Calculated properties

Crystal	Space group	System	Functional	Remark	Specific surface energy [J m⁻²]	experiment
In8Cd4Pt5	Amm2	(111) face	r²SCAN	-	0.81	-
chalcopyrite GaAgSe2	-	(102) face	r²SCAN	-	0.38	-
Cs3MgInSn3	Pnma	(011) surface	r²SCAN	may be polar	0.25	-
GaAgS2	P3m1	(10-10) face	r²SCAN	may be polar	0.32	-
In12P10S3	Cmc21	(310) face	r2SCAN+rVV10	-	0.69	-
CdHf2O5	Cmcm	(110) surface	r²SCAN	-	0.93	-
SiB5C	C2/m	(001) face	r²SCAN	may be polar	2.70	-
Mn2ReGeC	P4/mmm	(210) face	r²SCAN	perhaps lowered by a distortion	1.35	-
Co2MnB	Immm	(011) face	r²SCAN	-	1.97	-
Sn2Fe4NbTi	P4/mmm	(103) face	r²SCAN	-	1.69	-
AuRb	Cmcm	(111) face	r²SCAN	-	0.20	-
TlKBr4	I41/a	(001) face	r2SCAN+rVV10	-	0.17	-
ZnBaSb2Te5	Cmcm	(001) face	r²SCAN	-	0.28	-
AlMnN2	I-42d	(112) face	r²SCAN	-	1.63	-
Tc4Sr3O12	Im-3m	(100) face	r²SCAN	-	1.16	-
ZrMoN2	Pnma	(102) surface	r²SCAN	-	2.15	-
Ga3MnAs4	P-43m	(331) face	r²SCAN	-	0.76	-
Cr9Cd3AsS15	Pm	(100) face	r²SCAN	-	0.89	-
In3Na	C2/m	(111) face	r²SCAN	perhaps lowered by a distortion	0.49	-
Fe11Co2Pd3	Pm-3m	(110) surface	r²SCAN	-	2.15	-
As2TeSeS	P21/m	(100) face	r2SCAN+rVV10	-	0.20	-
Cu2CsF6	I41/amd	(213) face	r2SCAN+rVV10	-	0.67	-
Fe2Zn3SiS8	P-4	(112) face	r²SCAN	may be polar	0.64	-
Ni2Mo3O8	P63mc	(0001) surface	r²SCAN	may be polar	1.01	-
CdY2S4	I-4m2	(114) face	r²SCAN	-	0.63	-
Pd7B3	P63mc	(11-22) face	r²SCAN	-	1.64	-
Mn2Fe5	P-1	(101) surface	r²SCAN	-	2.29	-
ice VIII (H2O)	I41/amd	(101) face	r²SCAN	-	0.23	H2O (ice I (hexagonal), P63/mmc): mean surface energy = 0.109 J/m² (273 K, solid-vapour interface)
BiCaNaO4	Imma	(101) face	r²SCAN	-	0.77	-
SnCuCl3	R-3c	(01-18) face	r2SCAN+rVV10	-	0.22	-
Zn3CuTi2	P63/mmc	(10-10) face	r²SCAN	-	1.72	-
keutschite (Cu2AgAsS4)	-	(213) face	r2SCAN+rVV10	may be polar	0.54	-